Calculated properties

Task: estimate the PBE result for ordered Ga0.5Sc0.25In0.25N (Pmmm).
Answer: volume 11.2 Å³/atom

Q: What does r2SCAN+D4 give for a 2D slab of InSe?
A: The average in-plane Young's modulus Y2D is 53.70 N/m.

Q: What does PBE+D3(BJ) give for a sheet of Sb2Se3 (Pnma) (2 layers)?
A: The electron affinity is 4.20 eV.
In experiments on Sb2Se3 (Pnma), the electron affinity is 4.15 eV.

Q: What does PBE give for an I_Se center in Zn2MgS2Se (P3m1) (biaxially strained by +1.5% in the ordered crystal's own (0001) plane, 1 out of 4)?
A: The substitutional energy is 1.83 eV.

Task: estimate the PBE+D4 result for ordered Ga0.2Al0.8As0.6Sb0.4 (Cm).
Answer: computed maximum bandgap in the neighbourhood of the Fermi energy 0.331 eV and computed gap between the highest occupied and lowest unoccupied levels 0.331 eV

Q: What does PBE give for a Ta_Nb center in MoNbSe2Te2 (P-6m2) (1 of 4 replaced) (remark: doubtful)?
A: The mean density of states in a window of roughly ±0.4 eV centred on EF is 0.429 states/eV per atom.

Task: estimate the MACE-MPA-0 (machine-learned potential) result for S substituting for N in Zr3CN (R3c) (1 in 6).
Answer: substitutional energy 0.85 eV

Q: What does HSE06@PBE give for a (11-20)-oriented surface of NbBiLi2O6 (R-3) (10.5 Å slab)?
A: The computed E_gap is 2.24 eV.